When B substituting for W in amorphous WSi2 (arithmetic mean over sites) is calculated with RPBE on r²SCAN geometries (remark: not checked against measurements; a learned potential made the glass; some hops differ from the host atom's; only 1 site gave a value; sites were chosen for an easy hop of the host's atom), the solute–vacancy binding energy for an adjacent W vacancy (positive = attraction) is 0.33 eV and the activation energy offset from tungsten self-diffusion by vacancy hopping (migration energy difference minus vacancy binding energy) is -0.81 eV.
We ran r2SCAN on Nb substituting for W in amorphous W64B20N16 (arithmetic mean over sites) (remark: not checked against measurements; a learned potential made the glass; sites were chosen for an easy hop of the host's atom) and found that its solute–vacancy binding energy for an adjacent W vacancy (positive = attraction) is 0.46 eV, its vacancy-mediated migration barrier into an adjacent W vacancy is 0.53 eV and its activation energy offset from tungsten self-diffusion by vacancy hopping (migration energy difference minus vacancy binding energy) is -0.81 eV.
When Y on W's site in amorphous W50Si20N30 (mean over sites) is calculated with RPBE on r²SCAN geometries (remark: not checked against measurements; a learned potential made the glass; the glass settled further at some sites; some hops differ from the host atom's; sites were chosen for an easy hop of the host's atom), the solute–vacancy binding energy for an adjacent W vacancy (positive = attraction) is 1.37 eV.
We ran PBEsol on r²SCAN geometries on Pt on W's site in amorphous W39Si23N38 (mean over sites) (remark: not checked against measurements; a learned potential made the glass; only 2 sites gave a value; sites were chosen for an easy hop of the host's atom) and found that its solute–vacancy binding energy for an adjacent W vacancy (positive = attraction) is 0.05 eV and its activation energy offset from tungsten self-diffusion by vacancy hopping (migration energy difference minus vacancy binding energy) is -0.26 eV.